{"formula": "Q³ α-cristobalite SiO2(101) surface (4.9 SiOH nm⁻²)", "case": "band of the Si-O stretch of OH bonded to Si (the higher in wavenumber of 2 such; one mode per cell) at the reacting site after the step O-SiMe3* + ZrCp(NMe2)3 → O-Zr(C5H5)(NMe2)2* + SiMe3(NMe2) (earlier: SiMe3(NMe2) binds at O-H and loses NMe2 as HNMe2), supercell cross-section 1.6 nm²", "xc": "rev-vdW-DF2", "remark": "such values missed their lab check in r2SCAN+rVV10; the product may have lower forms", "ν̃_harm [cm⁻¹]": 944}